When GaP (gallium phosphide) (F-43m, No. 216) (under (111)[-1-12] shear, all other stress components relaxed) is calculated with RPBE, the shear force per unit deformed area at 1.4% shear strain is 0.59 GPa, the shear force per unit deformed area at 3.5% shear strain is 1.52 GPa, the shear force per unit deformed area at 7% shear strain is 3.16 GPa, the shear force per unit deformed area at 10.5% shear strain is 4.87 GPa, the shear force per unit deformed area at 14% shear strain is 6.60 GPa and the shear force per unit deformed area at 17.5% shear strain is 8.29 GPa. We ran HSE06 on r²SCAN geometries on an H atom (neighbours In at 1.80 Å (which has 4 O), Zn at 1.97 Å (4 O); nearest O at 2.50 and 2.63 Å) at an O vacancy holding two H (charge 0; as two H on metals; the missing O was bonded to 1 In, 1 Ga and 2 Zn; nearest metals In at 2.1 Å, Zn at 2.1 Å, Zn at 2.1 Å, Ga at 2.5 Å and Zn at 3.4 Å) in amorphous oxide with a metal composition of In:Ga:Zn = 1:1:2 (remark: such values missed their lab check, which had only other elements; a learned potential made the glass) and found that its ²H quadrupole coupling C_Q (eQV_zz/h) is 0.059 MHz and its electric-field-gradient (EFG) asymmetry η is 0.06. We ran r2SCAN on Pt substituting for Mg in rock-salt magnesium oxide (total spin moment of 1 μB in the +1 charge state and 2 μB in the 0 charge state) (remark: the carrier changes its orbital on the way; from an extrapolated curve; such barriers missed their lab check, and real ones can be far lower) and found that its hole capture barrier Eb (classical, CCD, initial charge state q = 0) is 0.19 eV. When an oxygen divacancy in ordered Hf0.5Zr0.5O2 (Pc, No. 7) (Hf2Zr2-coordinated O site (⟨d⟩ 2.19 Å) and Hf2Zr2-coordinated O site (⟨d⟩ 2.19 Å), net magnetization 1 μB at charge +1, 0 μB at charge 0, charge +1 in a metastable form) is calculated with DD-r²SCAN, the charge-state transition level (1+/0) referenced to the VBM is 4.31 eV and the charge-state transition level (1+/0) under the CBM is 2.02 eV. We ran LDA on r²SCAN+rVV10 geometries on a shorted capacitor of tetragonal (P4mm) BaTiO3 (001) on SrO-ended SrRuO3(001) and under SrO-ended SrVO3(001) (17 cation planes thick, ending in TiO2, cubic perovskite SrRuO3 and cubic perovskite SrVO3 strained to fit the film, abrupt single-domain model, polarized away from the top interface) (remark: not checked against measurements; sensitive to spin; a band edge is near the Fermi level in r2SCAN+rVV10, so carriers may spill into the film) and found that its through-thickness electric field in the film (positive along P, negative against it) is -1.2 MV/cm. We ran DD-PBE0 on HSE06 geometries on Be on Ga's site next to Fe on Ga's site in wurtzite GaN (P63mc) (charge -1, spin 5/2, about C1 symmetry, nucleus: Ga with 4 N at 1.93 to 1.96 Å, 3.22 Å from the atom with the most spin) (remark: the isotropic part lacks core polarization) and found that its A_iso(⁶⁹Ga) is 7.86 MHz and its anisotropic part (A∥ − a_iso)/2 of the ⁶⁹Ga hyperfine interaction is 0.97 MHz. When the aqueous oxidation of the Ge-Si bond of GeH2F-SiH3 (a cluster model of SiGe) by peracetic acid (3 further explicit waters, etchant at 1 mol/L, multistep oxidation) is calculated with PBE0-D3(BJ)/SMD//B3LYP-D4 (remark: this method missed its lab check; ωB97M-V's barriers for Ge and SiGe are far above those from measured etch rates), the activation free energy at 25 °C (largest rise from the reactants or any earlier minimum) is 83.9 kJ/mol and the common logarithm of the transition-state theory (TST) rate per bond per second in 1 molar etchant at 25 °C is -1.9. We ran HSE06 on r²SCAN geometries on an O atom (neighbours Ga at 1.78 Å (which has 4 O), Ga at 1.82 Å (4 O); 2.51 Å from the defect) at an O vacancy with two H 3.8 and 4.0 Å away (charge +1; as unbonded H and H on metal; the missing O was bonded to 3 Ga; the metals nearest to the vacant site are Ga at 1.7 Å, Ga at 2.1 Å, Ga at 2.5 Å, Ga at 3.0 Å and Ga at 3.4 Å) in amorphous Ga-Zn-O with Ga:Zn = 5:1 (remark: a learned potential made the glass; this form is never the stable one in HSE06) and found that its s-orbital spin population in the atom's PAW sphere is 0.002 electrons and its p contribution to the atom's net spin in its projector augmented-wave (PAW) sphere is 0.061 electrons. We ran binary-encounter-Bethe (BEB) theory on Hartree-Fock orbitals with an ωB97M-V threshold on gaseous GaO (name: gallium monoxide) (remark: not checked against measurements) and found that its electron-impact ionisation rate coefficient for Maxwellian electrons at kT = 2 eV is 1.6e-16 m³/s, its electron-impact ionisation rate coefficient for Maxwellian electrons at kT = 3 eV is 1.3e-15 m³/s, its electron-impact ionisation rate coefficient for Maxwellian electrons at kT = 5 eV is 7.6e-15 m³/s and its electron-impact ionisation rate coefficient for Maxwellian electrons at kT = 10 eV is 3.6e-14 m³/s. We ran r²SCAN-D4//ωB97X-D3(BJ) on the product complex for the gas-phase ligand-exchange reaction HfH3Cl + SiH4 → HfH4 + SiH3Cl (in the singlet electronic state) (remark: not checked against measurements) and found that its H_rel (298 K, separated reactants as zero) is 87.6 kJ/mol. When the reaction AlH(CH3)2* → AlH(CH3)* + CH3* on Al/Sc-terminated Al3Sc(111) precovered with 4.3 N(CH3)2 per nm² (slab area 1.16 × 10⁻¹⁴ cm² per cell) is calculated with harmonic transition-state theory on r²SCAN+rVV10//rev-vdW-DF2 (remark: the same calculation in rev-vdW-DF2 missed its lab check on clean surfaces' barriers; the barrier may be far too high, as the path may not begin at the reactant's lowest pose; the surface itself rearranges), the 200 °C forward rate constant, log10(k/s⁻¹) is -2.1, the 300 °C forward rate constant, log10(k/s⁻¹) is 0.4, the 400 °C forward rate constant, log10(k/s⁻¹) is 2.2 and the log10(sr) at 300 °C, with sr the reactive sticking coefficient without blocking by the layer is -4.6. When the W interstitial in ordered In0.5Al0.5P (P-4m2, No. 115) is calculated with HSE06 (remark: a lower state may be missing; this method missed its lab check on levels), the zero-phonon line energy E_ZPL for capture of a hole by the defect with charge 0 is 1.28 eV, the dFC (hole capture, initial charge state 0) is 0.18 eV, the mean energy of the phonons coupled to hole capture by a centre of charge 0 is 32 meV, the lower limit on the Huang–Rhys factor for hole capture by a center of charge 0 is 5.8, the classical barrier for nonradiative hole capture in charge state 0 is 1.64 eV and the peak photon energy emitted if hole capture by the 0 charge state is radiative is 1.10 eV. When IrCl3 + SiCl2 → Ir(SiCl3)Cl2 (insertion, gas phase) is calculated with ωB97X-D3(BJ), the change in entropy from reactants to products at 298 K and 1 bar is -181.8 J/(mol K) and the change in zero-point energy on reaction is 6.8 kJ/mol. We ran PBEsol on HSE06 geometries on C on O's site next to F on O's site in α-Al2O3 (R-3c) (charge +1, spin 1, about C1 symmetry, nucleus: O with 4 Al at 1.86 to 2.09 Å, 2.56 Å from the atom with the most spin) (remark: the ground state is unsure) and found that its ¹⁷O isotropic hyperfine coupling constant is -16.1 MHz, its ¹⁷O anisotropic HFCC A_aniso (A∥ = A_iso + 2A_aniso) is -6.16 MHz, its quadrupolar coupling constant χ of oxygen-17 is 2.49 MHz and its local spin population from Voronoi analysis is 0.078 electrons. When an N atom (bonded to 2 C and Sn; one of 2 alike) of intact adsorbed Sn(NMe2)4 on (-111)-oriented monoclinic ZrO2 after surface hydroxylation (4.5 × 10¹⁴ OH/cm² in bridging sites) (θ = 0.75 nm⁻²) is calculated with HSE06 ΔSCF on r²SCAN+rVV10 geometries (remark: not checked against measurements; a bond of the surface opens), the N 1s core-level shift (CLS) referenced to N with 2 C and one Sn as bonded neighbors in the isolated Sn(NMe2)4 molecule is -1.32 eV. When the reaction O-GaEt2* + O3 → O-GaEt(OOOEt)* (oxidant's insertion; following O-H* + GaEt3 → O-GaEt2* + C2H6; the grafted Ga is bonded to one O and one OH of the surface) on α-cristobalite SiO2(101) with 4.9 Q3 silanols (single Si-OH) per nm² (slab model with a 1.63 nm² lateral cell) is calculated with transition-state theory on RPBE//r²SCAN+rVV10 (remark: not checked against measurements; a barrierless path may exist; a higher saddle may lie on the way; one determinant describes ozone poorly; the saddle covers only a later part of the step), the log10 k (s⁻¹) for barrier crossing from the initial state of the path, 100 °C is 11.4, the log10 k (s⁻¹) for barrier crossing from the initial state of the path, 200 °C is 11.5, the log10 k (s⁻¹) for barrier crossing from the initial state of the path, 300 °C is 11.6 and the log10 k (s⁻¹) for barrier crossing from the initial state of the path, 400 °C is 11.6. We ran rev-vdW-DF2 on an ordered monolayer of the thiol C11H24OS (R-SH → RS* + ½ H2, R = 11-hydroxyundecyl) on clean silver (111) surface (packing density 3.97 molecules/nm², 2 per supercell) (remark: not checked against measurements) and found that its bare-substrate work function is 4.80 eV. We ran HSE06 on a complex of Ca substituting for Hf and W substituting for Hf in baddeleyite-type hafnium oxide (lowest formation energy configuration for each q) (remark: the supercell may bias an open shell's anisotropy; not checked against measurements) and found that its minimum eigenvalue of the elastic dipole tensor P(q = -1), electron chemical potential at the VBM (positive for a defect that expands the host) is 2.1 eV, its P2 (principal elastic dipole components ordered P1 ≤ P2 ≤ P3, positive = expansive), q = -1, EF = E_VBM is 2.6 eV and its largest elastic dipole eigenvalue at charge -1, Fermi energy at the valence-band maximum (positive if the lattice expands) is 7.6 eV. We ran r²SCAN on HSE06 geometries on a complex of an As-on-Ga antisite defect and the H interstitial in cubic gallium arsenide (charge 0, spin 1/2, about C3v symmetry, nucleus: Ga with 4 As at 2.44 to 2.45 Å, 2.45 Å from the atom with the most spin, mean of 6 alike) (remark: this charge is never the stable one; rough, as it's sensitive to the k-mesh; the isotropic part lacks core polarization; in a test radical the isotropic part was over 25% off the all-electron value) and found that its A_iso(⁶⁹Ga) is -11.5 MHz and its anisotropic part (A∥ − a_iso)/2 of the ⁶⁹Ga hyperfine interaction is 0.55 MHz. We ran r²SCAN+rVV10 on Hf(NMe2)4 adsorbed on fluorinated hexagonal La2O3(0001), with 15.0 F per nm² (not dissociated, surface concentration 0.83E14 cm-2) (remark: one of several forms of this termination; the surface is metastable, as it has a lower form) and found that its slab deformation energy is 0.35 eV, its adsorbate distortion energy is 0.95 eV, its adsorbate-surface interaction energy relative to the deformed fragments is -3.25 eV and its nonlocal vdW term of the adsorption energy is -0.94 eV. We ran HSE06 on an O atom (bonded to 1 Ga at 1.84 Å, 1 Zn at 2.16 Å and 2 In at 2.22 to 2.44 Å; 2.8 Å from the defect's centre; 3.8 Å into the amorphous InGaZnO4 from the interface) at interstitial O (charge -2; 3.6 Å into the amorphous InGaZnO4 from the interface) in a stack of a-SiO2/a-InGaZnO4 stack (remark: one small model of the interface; includes a wider rearrangement of the stack) and found that its O IAO charge (ground state) is -0.91 e. We ran DD-PBE0 on Cl_O in amorphous In-Ga-Zn-O (In:Ga:Zn = 3:1:1) (O site originally coordinated by Ga (1.83 Å) and two In (2.07, 2.20 Å), EF at the CBM, referenced to ½Cl2 and ½O2) (remark: a learned potential made the glass; not checked against measurements; one site in one model; includes a lasting rearrangement of the glass) and found that its formation energy of the defect in the +1 charge state is 0.96 eV. We ran r2SCAN on Co substituting for In in bixbyite indium oxide (on In bonded to 6 O at 2.18 Å on average, magnetization 1 μB per cell at charge +1 and 2 μB per cell at charge 0, not the lowest-energy form at charge 0) (remark: a lower electronic state was found; the host also self-traps holes; such barriers missed their lab check, and real ones can be far lower) and found that its activation barrier for capture of a hole at charge 0, Marcus model is 0.02 eV. When randomly placed Ni atoms on Al sites in Ni3Al (Pm-3m) (5.8 per 100 lattice sites, or 23% of the Al sites, begun with parallel moments, atoms at rest, averaged over directions) is calculated with LDA + Kubo-Greenwood on PBEsol geometries (remark: spin-orbit coupling, which is left out, would probably raise it; functionals differ widely on it; any ferromagnetism of this host is weak, and may not be real), the residual resistivity ρ_↑ of the spin channel parallel to the initial magnetic moments is 90 μΩ·cm and the spin-resolved residual resistivity for spin opposite to the starting magnetization is 80 μΩ·cm. We ran binary-encounter-Bethe (BEB) theory on G0W0 levels//ωB97X-D3(BJ) on gaseous TiMe (name: methyltitanium) (remark: not checked against measurements) and found that its peak total electron-impact ionisation cross-section is 9.19 Å² and its electron energy at the ionization cross section maximum is 62 eV. We ran PBEsol ΔSCF on r²SCAN+rVV10 geometries on a surface Si atom (bonded to 3 Si, and to Br of the adsorbate; 0.1 Å below the adsorbate-free surface's top heavy atom) beside reacted Br2 (split into 2 × Br (on Si)) on fully H-covered Si(111) (one terminal H per top Si) (θ = 0.87 nm⁻²) (remark: its lab check passed, but had no case like this; other products may be lower) and found that its Si 2p3/2 BE (vs. E_vac of the adsorbate-free surface, one-point calibration to experiment) is 104.79 eV and its ΔBE(Si 2p3/2) vs. the substrate peak is 0.66 eV. We ran harmonic transition-state theory on RPBE//rev-vdW-DF2 on the reaction Rh(CH2CHCH2)(CO)2* → Rh(CH2CHCH)(CO)2* + H* on Si-terminated MnP-type RhSi(011) (axes b < a < c) precovered with 7.6 I per nm² (1.58 nm² cell) (remark: an adsorbed state may be short-lived; the layer rearranges into a higher form than its reference, and a lower one may exist; only an estimate, as no saddle converged; may be too fast, as any rise to the separated fragments isn't counted; the reactant is unbound in this method, so this means little) and found that its 200 °C forward rate constant, log10(k/s⁻¹) is -39.7, its 300 °C forward rate constant, log10(k/s⁻¹) is -31.1 and its 400 °C forward rate constant, log10(k/s⁻¹) is -25.1. We ran r²SCAN on HSE06 geometries on W substituting for Ga in monoclinic gallium oxide (charge 0, spin 3/2, on the Ga site with 6 O at a mean 2.00 Å, about Cs symmetry, nucleus: Ga with 4 O at 1.83 to 1.86 Å, 3.36 Å from the atom with the most spin, mean of 2 alike) and found that its nuclear quadrupole coupling constant (NQCC) of gallium-69 is 14.3 MHz and its local spin population from Voronoi analysis is 0.008 electrons. We ran PBE0-D3(BJ)//ωB97X-D3(BJ) on the gas-phase ion-pair formation e⁻ + Cu(acac)(PMe3) → Cu(acac)⁻ + PMe3⁺ + e⁻ (acac: acetylacetonato) (remark: not checked against measurements) and found that its thermochemical threshold Eth(0 K) is 9.04 eV. When H at a vacancy trap on the Ti sublattice of Ti5Si3 (pentatitanium trisilicide) (P63/mcm, No. 193) (minimum-energy V_Ti site, H neighbors: 5 Ti) is calculated with r2SCAN, the ħω_min of the three H normal modes (frozen host) is 77 meV, the H LVM energy (middle of 3 modes, fixed host) is 86 meV and the highest vibrational mode energy ħω of H (host atoms fixed) is 126 meV. When the band of the In-O stretch of OH bonded to Hf and In (one mode per cell) at the reacting site after the step O-HfCl3* + H2O → O-HfCl2(OH)* + HCl (earlier: HfCl4 binds at O-H and loses Cl as HCl) on amorphous InGaZnO4 with 6.9 OH/nm² (computational cell 1.2 nm² in area) is calculated with rev-vdW-DF2 (remark: one small patch, and a learned potential made the glass; other bonds also changed, which the equation doesn't show; the product may have lower forms), the mean internuclear distance r of the bonds taking part in the stretch is 2.124 Å. When the gas-phase dissociation AlMe2(PH3)⁻ (in loosely held pieces) → AlMe(PH3) + CH3⁻ is calculated with ωB97M-V//ωB97X-D3(BJ) (remark: not checked against measurements), the fragmentation energy at 0 K is 2.67 eV.